crystal, symmetry, case, method, remark, result
Ru, P63/mmc, "close-packed steps (A and B in turn) on the (0001) surface, unreconstructed, one layer high, from the vicinal (01-16) surface with terraces 7.0 Å wide, with two sorts of step in turn, for the Ru atom with 10 neighbours within 3.15 Å", DFT-PBEsol, -, outward displacement from the bulk site (normal to the vicinal surface) 0.00 Å; mean change in its bond lengths from the bulk 0.0 %; centre of its occupied d states (relative to the Fermi level) -2.83 eV
cubic Ir3Ta (111) surface, No. 221, "L12 structure, 15.7 Å slab, relaxed in the 1×1 cell, cut between atomic planes 2.25 Å apart, with Ir and Ta outermost on both sides, for the Ta atom 0.03 Å below the outermost atom", DFT-r2SCAN, -, outward displacement from the bulk site -0.09 Å; lateral displacement from the bulk site 0.00 Å; Bader charge 1.58 e; shortest Ta-Ir distance 2.684 Å
hexagonal pentatitanium trisilicide (0001) surface, No. 193, "Mn5Si3-type structure, 15.3 Å slab, relaxed in the 1×1 cell, cut between atomic planes 1.28 Å apart, with Ti outermost on one side and Ti and Si on the other, on the side cut with Ti and Si outermost, for the Ti atom 1.11 Å below the outermost atom", DFT-r2SCAN, r2SCAN probably overstates the clean faces' magnetism, outward displacement from the bulk site 0.17 Å; lateral displacement from the bulk site 0.00 Å; Bader charge 1.21 e; shortest Ti-Si distance 2.561 Å; atomic magnetic moment 0.09 μB
cubic beryllium selenide (100) surface, No. 216, "18.1 Å slab, relaxed in the 1×1 cell, cut between atomic planes 1.29 Å apart, with Se outermost on one side and Be on the other, on the side cut with Be outermost, for the outermost Be atom", DFT-r2SCAN, may depend on the slab's thickness, outward displacement from the bulk site -0.12 Å; lateral displacement from the bulk site 0.00 Å; Bader charge 1.04 e; shortest Be-Se distance 2.165 Å; atomic magnetic moment 0.24 μB
hexagonal molybdenum monocarbide (10-10) surface, No. 187, "WC-type structure, 17.7 Å slab, relaxed in the 1×1 cell, cut between atomic planes 1.68 Å apart, with C outermost on one side and Mo on the other, on the side cut with Mo outermost, for the outermost C atom", DFT-r2SCAN, -, outward displacement from the bulk site 0.84 Å; lateral displacement from the bulk site 1.41 Å; Bader charge -1.31 e; shortest C-Mo distance 2.063 Å
orthorhombic titanium monosilicide (110) surface, No. 62, "FeB-type structure, axes b < c < a, 15.9 Å slab, relaxed in the 1×1 cell, cut between atomic planes 0.47 Å apart, with Ti outermost on both sides, for the Si atom 0.29 Å below the outermost atom", DFT-r2SCAN, -, outward displacement from the bulk site 0.13 Å; lateral displacement from the bulk site 0.07 Å; Bader charge -1.15 e; shortest Si-Si distance 2.359 Å
cubic titanium(III) nitride, No. 225, "step B, running along a close-packed row and exposing a triangular microfacet, on the titanium-terminated (111) surface, unreconstructed, one layer high, from the vicinal (332) surface with terraces 13.8 Å wide, lowest-energy edge termination in PBEsol at midway chemical potentials, whose least coordinated atom is Ti with 3 neighbours, with 0.67 more N atoms per period than the crystal and its terraces would have, for the Ti atom with 4 neighbours within 2.53 Å", DFT-PBEsol, -, outward displacement from the bulk site (normal to the vicinal surface) -0.05 Å; mean change in its bond lengths from the bulk -2.4 %; centre of its occupied d states (relative to the Fermi level) -2.90 eV
cubic nickel, No. 225, "non-close-packed step running along [11-2] on the (111) surface, unreconstructed, one layer high, from the vicinal (243) surface with terraces 7.3 Å wide, mean over the Ni atoms with 9 neighbours within 2.94 Å", DFT-PBEsol, -, outward displacement from the bulk site (normal to the vicinal surface) -0.02 Å; mean change in its bond lengths from the bulk -0.7 %; centre of its occupied d states (relative to the Fermi level) -1.83 eV; atomic magnetic moment 0.68 μB